DFT results

BaCuCrAs2 (I-4m2), (100) surface, 6.1 Å film by HISS (remark: doubtful: the cells may differ in a second way, such as a distortion that only some of them made, so their differences needn't come from the stated change) → net magnetic moment μ 0.60 μ_B/atom
Au1 Mg8 Rh2 (P-1), N<sub>i</sub><sup>0</sup>, 33-atom simulation cell, with respect to the elemental phases by PET-OMat-S (machine-learned potential) → E<sub>f</sub> -0.23 eV